{"compound": "Li4P2O8·4H2O", "space_group": "P2_1/c", "method": "r2SCAN meta-GGA", "H 1s orbital occupancy per atom": 0.4, "VBM-referenced center of mass of the occupied H 1s partial DOS [eV]": -6.98, "P 3p orbital occupancy per atom": 1.1, "VBM-referenced center of mass of the occupied P 3p partial DOS [eV]": -4.66, "O 2p orbital occupancy per atom": 5.0, "VBM-referenced center of mass of the occupied O 2p partial DOS [eV]": -3.10}
{"compound": "CsSc3(SeO3)2F6", "space_group": "P-3m1", "method": "r2SCAN meta-GGA", "Cs 5p orbital occupancy per atom": 6.0, "VBM-referenced center of mass of the occupied Cs 5p partial DOS [eV]": -5.53, "Sc 3d orbital occupancy per atom": 1.1, "VBM-referenced center of mass of the occupied Sc 3d partial DOS [eV]": -3.73, "Se 4p orbital occupancy per atom": 2.1, "VBM-referenced center of mass of the occupied Se 4p partial DOS [eV]": -4.37}
{"compound": "HfNiIrGa", "space_group": "F-43m", "method": "r2SCAN meta-GGA", "Ga 4s orbital occupancy per atom": 1.1, "occupied Ga 4s band centre relative to EF [eV]": -7.94, "Ga 4p orbital occupancy per atom": 2.5, "occupied Ga 4p band centre relative to EF [eV]": -4.17}
{"compound": "LaPd5Ge2", "space_group": "Immm", "method": "r2SCAN meta-GGA", "La 5d orbital occupancy per atom": 2.0, "occupied La 5d band centre relative to EF [eV]": -2.68, "La 4f orbital occupancy per atom": 0.2, "occupied La 4f band centre relative to EF [eV]": -2.19, "Pd 4d orbital occupancy per atom": 9.3, "occupied Pd 4d band centre relative to EF [eV]": -3.34}
{"compound": "Ba2In3Ga5", "space_group": "P-4m2", "method": "r2SCAN meta-GGA", "Ga 4s orbital occupancy per atom": 1.2, "occupied Ga 4s band centre relative to EF [eV]": -6.23, "Ga 4p orbital occupancy per atom": 2.2, "occupied Ga 4p band centre relative to EF [eV]": -3.11}
{"compound": "HfZr3Ge2C2", "space_group": "P3m1", "method": "r2SCAN meta-GGA", "Hf 5d orbital occupancy per atom": 2.9, "Zr 4d orbital occupancy per atom": 2.9, "Ge 4s orbital occupancy per atom": 1.5, "occupied Ge 4s band centre relative to EF [eV]": -8.67, "Ge 4p orbital occupancy per atom": 2.8, "occupied Ge 4p band centre relative to EF [eV]": -2.76}
{"compound": "Cs2Ag2HgCl6", "space_group": "R-3m", "method": "r²SCAN+rVV10", "Cl 3p orbital occupancy per atom": 5.7, "VBM-referenced center of mass of the occupied Cl 3p partial DOS [eV]": -2.12}
{"compound": "La5Pd6In11", "space_group": "Cmmm", "method": "r2SCAN meta-GGA", "La 5d orbital occupancy per atom": 2.1, "occupied La 5d band centre relative to EF [eV]": -2.43, "La 4f orbital occupancy per atom": 0.2, "occupied La 4f band centre relative to EF [eV]": -1.78, "Pd 4d orbital occupancy per atom": 9.3, "occupied Pd 4d band centre relative to EF [eV]": -3.36}
{"compound": "La2Co3CuGe4", "space_group": "P-4m2", "method": "r2SCAN meta-GGA", "La 5d orbital occupancy per atom": 2.3, "occupied La 5d band centre relative to EF [eV]": -2.69, "La 4f orbital occupancy per atom": 0.2, "occupied La 4f band centre relative to EF [eV]": -1.88, "Co 3d orbital occupancy per atom": 7.8, "occupied Co 3d band centre relative to EF [eV]": -2.09}
{"compound": "Ba10LaBi9O30", "space_group": "P-1", "method": "r2SCAN meta-GGA", "Ba 5p orbital occupancy per atom": 5.9, "VBM-referenced center of mass of the occupied Ba 5p partial DOS [eV]": -11.93, "La 5d orbital occupancy per atom": 1.3, "VBM-referenced center of mass of the occupied La 5d partial DOS [eV]": -3.37, "La 4f orbital occupancy per atom": 0.3, "VBM-referenced center of mass of the occupied La 4f partial DOS [eV]": -2.41}
{"compound": "VRuGe", "space_group": "P-3m1", "method": "r2SCAN meta-GGA", "Ge 4p orbital occupancy per atom": 2.9, "occupied Ge 4p band centre relative to EF [eV]": -4.57}
{"compound": "V3Rh3Pt2", "space_group": "Pmmm", "method": "r2SCAN meta-GGA", "V 3d orbital occupancy per atom": 3.8, "occupied V 3d band centre relative to EF [eV]": -2.15, "Rh 4d orbital occupancy per atom": 8.2, "occupied Rh 4d band centre relative to EF [eV]": -3.14, "Pt 5d orbital occupancy per atom": 8.8, "occupied Pt 5d band centre relative to EF [eV]": -4.32}